Within r2SCAN+rVV10 on rescaled r2SCAN geometries, the chlorine interstitial in trinickel silicide [#221] (p(HCl) = p(H2) = 1 bar, assuming no compound formation) (remark: not checked against measurements; the small cell strains the interstitial, raising its energy) is found to have a log10 of the solubility in Cl atoms per host atom (100 °C) of -106.0, a log10 of the solubility in Cl atoms per host atom (400 °C) of -60.7 and a log10 of the solubility in Cl atoms per host atom (800 °C) of -39.5.
Within r2SCAN, interstitial Cl in Hf [P63/mmc] (under 1 bar of Cl2, if no compound forms) (remark: not checked against measurements; beyond the dilute limit, so only a formal value) is found to have a log10 of the solubility in Cl atoms per host atom (100 °C) of 5.1, a log10 of the solubility in Cl atoms per host atom (400 °C) of 0.7 and a log10 of the solubility in Cl atoms per host atom (800 °C) of -1.4.
The chlorine interstitial in gold [#225] (p(HCl) = p(H2) = 1 bar, assuming no compound formation) was studied in RPBE on rescaled r2SCAN geometries (remark: not checked against measurements; the small cell strains the interstitial, raising its energy), where its log10 of the solubility in Cl atoms per host atom (100 °C) equals -59.2, its log10 of the solubility in Cl atoms per host atom (400 °C) equals -34.9 and its log10 of the solubility in Cl atoms per host atom (800 °C) equals -23.6.
Interstitial Cl in Ta2C [P-3m1] (Cl takes a site of C and pushes that atom out, under 1 bar of Cl2, if no compound forms) was studied in RPBE on rescaled r2SCAN geometries (remark: not checked against measurements; the lowest interstitial has a host atom off its site, which may take a high barrier to reach; in the undisturbed crystal it would dissolve less, bind to vacancies more strongly and perhaps move faster), where its log10 of the solubility in Cl atoms per host atom (100 °C) equals -70.1, its log10 of the solubility in Cl atoms per host atom (400 °C) equals -40.8 and its log10 of the solubility in Cl atoms per host atom (800 °C) equals -27.1.